compound & space group & functional & remark & heat of formation [eV per atom] \\
\hline
AgCu & Amm2 & PBEsol+D3(BJ) & doubtful: it includes the strain energy of another functional's geometry & 0.49 \\